Formula, Symmetry, System, Method, Remark, Average nearest-neighbor distance [angstrom], Film thickness measured between the outermost atomic centers [angstrom], Shortest interatomic distance [angstrom]
HfFeB₄, Cmmm, "(110)-oriented surface, 11.1 Å film", r²SCAN, -, 1.894, 9.827, 1.683
RbHoS₂, R-3m, "(11-20)-oriented surface, 4.0 Å film", GGA-PBEsol, not the ground state, 2.747, 2.543, 2.560
Ca₆GaAl, I4/mmm, "(100)-oriented surface, 7.9 Å film", r²SCAN, -, 3.332, 5.447, 3.121
ZrPt6Zn5, Cmmm, "(010) surface, 18.0 Å film", r²SCAN, -, 2.660, 16.59, 2.612
SrCuO₆I, P312, "(11-20)-oriented surface, 10.3 Å film", r²SCAN, -, 1.910, 10.02, 1.779
Pt₅NiCu₆, Immm, "(001)-oriented surface, 5.7 Å film", GGA-PBEsol, -, 2.547, 3.739, 2.528
Hf₃C₂N, P-3m1, "(10-10)-oriented surface, 5.6 Å film", r²SCAN, -, 2.086, 4.332, 2.051
PtNi2Cu3, R-3m, "(0001) surface, 6.3 Å film", r²SCAN, -, 2.526, 4.114, 2.524
Co₇Ni₂, P-31m, "(0001)-oriented surface, 12.0 Å film", r²SCAN, -, 2.426, 10.03, 2.406
CdZn₄Se₂Te₃, R3m, "(11-20)-oriented surface, 8.4 Å film", HSE, -, 2.538, 7.546, 2.400
Mn₄CoAl₅, P4/mmm, "(110)-oriented surface, 3.9 Å film", r²SCAN, -, 2.569, 2.115, 2.379
ZrMoSi, Pnma, "(001)-oriented surface, 8.2 Å film", r²SCAN, -, 2.586, 6.580, 2.503